DFT results

crystal  method  remark  result
hydrogen interstitial defect in a-In-Sn-O, In/Sn = 5/1  HISS  a learned potential made the glass; not checked against measurements  std. dev. among sites of the +1/-1 transition energy level (only hydride sites kept for q = -1) 0.25 eV
hydrogen interstitial defect in a-In-Sb-O, In/Sb = 5/1  r2SCAN  a learned potential made the glass; not checked against measurements; the RPA puts such levels lower in energy  std. dev. among sites of the +1/-1 transition energy level (only hydride sites kept for q = -1) 0.11 eV
H_i defect in amorphous In-Sn-Zn oxide, cation ratio In:Sn:Zn = 3:1:2  HSE06 (relaxed in HSE06)  a learned potential made the glass; not checked against measurements; the RPA puts such levels lower in energy  std. dev. among sites of the +1/-1 transition energy level (only hydride sites kept for q = -1) 0.18 eV
hydrogen interstitial defect in a-In-Sn-O, In/Sn = 1/1  r2SCAN  a learned potential made the glass; not checked against measurements; the RPA puts such levels lower in energy; some of its traps are shallow in r2SCAN, and may ionise in a larger cell  site-to-site variation (standard deviation) of the +1/-1 defect level 0.21 eV; standard deviation over sites of the transition level ε(+1/-1), including any exothermic hop at each charge 0.21 eV
O vacancy in amorphous In–Ga–O with a cation ratio In:Ga of 2:1  HSE06  a learned potential made the glass; not checked against measurements; the RPA puts such levels lower in energy; some of its traps are shallow in r2SCAN, and may ionise in a larger cell; leaves out sites that trap nothing; at some sites another trap is over 1 eV lower  site-to-site variation (standard deviation) of the +2/0 defect level 0.37 eV
an O vacancy in amorphous Al-Sn-Zn oxide (Al:Sn:Zn = 1:2:4)  HSE06  a learned potential made the glass; not checked against measurements; the RPA puts such levels lower in energy  site-to-site variation (standard deviation) of the +2/0 defect level 0.33 eV; standard deviation over sites of the transition level ε(+2/0), including any exothermic hop at each charge 0.26 eV; site-to-site spread (SD) of the +2/0 CTL, both charge states held at one site 0.33 eV
interstitial O in amorphous In-Ga oxide (In:Ga = 3:1)  HSE06  a learned potential made the glass; not checked against measurements, and a related check on crystals missed  site-to-site variation (standard deviation) of the 0/-2 defect level 0.13 eV
one F atom replacing one O atom in amorphous In-Ga-Zn oxide (In:Ga:Zn atomic ratio 3:1:2)  HSE06  a learned potential made the glass; not checked against measurements; some sites trap no further electrons; some of its traps are shallow in r2SCAN, and may ionise in a larger cell  site-to-site variation (standard deviation) of the +1/-1 defect level 0.39 eV
an O vacancy holding two H in amorphous In-Ga-Zn oxide (In:Ga:Zn = 1:4:1)  HISS  a learned potential made the glass; not checked against measurements  standard deviation over sites of the transition level ε(+2/0), including any exothermic hop at each charge 0.29 eV
an O vacancy holding one H in amorphous In-Zn oxide (In:Zn = 5:1)  HSE06  a learned potential made the glass; not checked against measurements; the RPA puts such levels lower in energy; some of its traps are shallow in r2SCAN, and may ionise in a larger cell; leaves out sites that trap nothing; at some sites another trap is over 1 eV lower  site-to-site variation (standard deviation) of the +1/-1 defect level 0.27 eV
an O vacancy in amorphous Sn-Zn oxide (Sn:Zn = 1:2)  HSE06  a learned potential made the glass; not checked against measurements; the RPA puts such levels lower in energy; some of its traps are shallow in r2SCAN, and may ionise in a larger cell  site-to-site variation (standard deviation) of the +2/0 defect level 0.45 eV; standard deviation over sites of the transition level ε(+2/0), including any exothermic hop at each charge 0.43 eV; site-to-site spread (SD) of the +2/0 CTL, both charge states held at one site 0.30 eV